Calculated properties

W5CrN6 (space group P3m1) | PBEsol+DMFT | largest persistent d-electron local moment in the paramagnet: 1.882 Bohr magnetons | highest instantaneous on-site magnetic moment of the d electrons: 2.466 Bohr magnetons
S2 Se2 Sn1 V1 (space group Cm, #8), Se-site N (N_{Se}) (next to 1 Sn and 2 V), 1-in-12 replacement | PBEsol+DMFT | largest persistent d-electron local moment in the paramagnet: 0.991 Bohr magnetons | highest instantaneous on-site magnetic moment of the d electrons: 2.007 Bohr magnetons
Mn2Bi3, (0001) film, about 9 Å thick, with Re for the outermost Mn | PBEsol+DMFT | largest persistent d-electron local moment in the paramagnet: 3.192 Bohr magnetons | highest instantaneous on-site magnetic moment of the d electrons: 3.393 Bohr magnetons
A15 V3As (space group Pm-3n, #223) | PBEsol+DMFT | largest persistent d-electron local moment in the paramagnet: 0.139 Bohr magnetons | highest instantaneous on-site magnetic moment of the d electrons: 1.857 Bohr magnetons | ratio of the quasiparticle effective mass to the band mass: 1.262
Co3 Pd1 (space group I4/mmm, #139), Co-site Cu (CuCo) (site 2 of 2), 16.7% Cu doping | PBEsol+DMFT | largest persistent d-electron local moment in the paramagnet: 1.580 Bohr magnetons | highest instantaneous on-site magnetic moment of the d electrons: 1.857 Bohr magnetons
C1 Mn2 Zn1 (space group R-3m, #166) | PBEsol+DMFT | largest persistent d-electron local moment in the paramagnet: 1.486 Bohr magnetons | highest instantaneous on-site magnetic moment of the d electrons: 2.354 Bohr magnetons | ratio of the quasiparticle effective mass to the band mass: 3.483
Ag1 O2 Sr1 (space group P4/mmm, #123), Ag-site Cu (CuAg), 1-in-8 replacement | PBEsol+DMFT | largest persistent d-electron local moment in the paramagnet: 0.009 Bohr magnetons | highest instantaneous on-site magnetic moment of the d electrons: 0.368 Bohr magnetons
NiO (space group R-3m), Ca substituting for Ni, 1 in 14 | PBEsol+DMFT | largest persistent d-electron local moment in the paramagnet: 1.884 Bohr magnetons | highest instantaneous on-site magnetic moment of the d electrons: 1.912 Bohr magnetons
Nb1 Zr2 (001) (space group P4/nmm, #129), 11.3-Å-thick slab | PBEsol+DMFT | largest persistent d-electron local moment in the paramagnet: 0.132 Bohr magnetons | highest instantaneous on-site magnetic moment of the d electrons: 1.752 Bohr magnetons | ratio of the quasiparticle effective mass to the band mass: 1.040
Ga2 Hf1 N2 V3 (space group P3m1, #156), neutral Ga vacancy (Vac_{Ga}) (next to 6 Ga, 3 Hf and 3 V), simulation box of 32 atoms | PBEsol+DMFT | largest persistent d-electron local moment in the paramagnet: 0.487 Bohr magnetons | highest instantaneous on-site magnetic moment of the d electrons: 1.890 Bohr magnetons
CoAl5 (space group P-3m1), Pb substituting for Al (site 2 of 3), 1 in 20 | PBEsol+DMFT | largest persistent d-electron local moment in the paramagnet: 0.333 Bohr magnetons | highest instantaneous on-site magnetic moment of the d electrons: 1.364 Bohr magnetons
TiVSi (space group P4/nmm) | PBEsol+DMFT | largest persistent d-electron local moment in the paramagnet: 0.145 Bohr magnetons | highest instantaneous on-site magnetic moment of the d electrons: 1.832 Bohr magnetons | ratio of the quasiparticle effective mass to the band mass: 1.218
L21 MnFe2Al, Al-site Pt (PtAl), 25% Pt doping | PBEsol+DMFT (remark: not the ground state) | largest persistent d-electron local moment in the paramagnet: 2.521 Bohr magnetons | highest instantaneous on-site magnetic moment of the d electrons: 2.931 Bohr magnetons
CrPt5 (space group Amm2) | PBEsol+DMFT | largest persistent d-electron local moment in the paramagnet: 3.115 Bohr magnetons | highest instantaneous on-site magnetic moment of the d electrons: 3.480 Bohr magnetons
Cr1 Pd4, thin (001)-oriented layer, thickness of about 8 Å, with substitution of the outermost Cr by Ta | PBEsol+DMFT | largest persistent d-electron local moment in the paramagnet: 4.385 Bohr magnetons | highest instantaneous on-site magnetic moment of the d electrons: 4.460 Bohr magnetons
Al2 Fe1 Mn1 (space group I-4m2, #119) | PBEsol+DMFT | largest persistent d-electron local moment in the paramagnet: 2.703 Bohr magnetons | highest instantaneous on-site magnetic moment of the d electrons: 3.057 Bohr magnetons